Simulation summary

r2SCAN+U+rVV10 gives Ti3SeCl7 (P3) (at 600 K) a phonon thermal conductivity (κ_ph) of 1.5 W m-1 K-1, a k_L (no isotope scattering) of 1.5 W m-1 K-1, a lattice thermal conductivity of a polycrystal with 100 nm grains of 1.3 W m-1 K-1, a lattice thermal diffusivity of 0.89 mm²/s, a C_V/V of 1.71 MJ/(m³ K) and an anharmonic linewidth/frequency (heat-capacity-weighted, %) of 4.2.
DFT (r2SCAN) gives CaC2O4 (calcium ethanedioate) (Pmna) a Δa/a_0 in percent at a ΔV/V_0 of 1% of 0.41, a per cent change in b-axis length for a unit-cell volume change of 1 per cent of 0.35 and an axial strain ε_c (%) at a volume strain of 1% of 0.24.
DFT (r2SCAN) predicts that ZrAl8C7 (R-3m) (at 600 K) has a median MFP of heat-carrying phonons of 11 nm, a median group speed of heat-conducting phonon modes of 4.4 km s⁻¹ and a median τ of heat-carrying phonons of 2.7 ps.
DFT (r2SCAN) predicts that ScAuGe (P63mc) has a mean on-site interatomic force constant (IFC) for Sc of 99 N/m, a mean on-site interatomic force constant (IFC) for Au of 107 N/m and a mean on-site interatomic force constant (IFC) for Ge of 137 N/m.
r2SCAN and r2SCAN+rVV10 gives SrCaMgP2 (Cmc21) (remark: signs depend on the cell's orientation) a linear EO (Pockels) coefficient r23 of -2.10 pm/V, a linear EO (Pockels) coefficient r33 of 1.81 pm/V, a linear EO (Pockels) coefficient r42 of -1.37 pm/V, a linear EO (Pockels) coefficient r13 of -0.62 pm/V and a linear EO (Pockels) coefficient r51 of 0.47 pm/V.
hybrid DFT (HSE06) predicts that Mn(H2PO4)2·4H2O (P-1) has a high-frequency dielectric constant ε_∞ of 2.32, a refraction index of 1.52, a birefringence of 0.038, a reflectance in the transparent region below the gap of 0.043 and an electronic polarizability of 17.3 Å³ per formula unit.
DFT (r2SCAN) predicts that Zr3ON (R-3) has an average Zr vibrational frequency ω_av of 190 cm^-1, an average O vibrational frequency ω_av of 384 cm^-1 and an average N vibrational frequency ω_av of 480 cm^-1.
r2SCAN and r2SCAN+rVV10 gives AgInSnSe4 (I-4) a highest polar longitudinal optical phonon frequency of 249 cm^-1.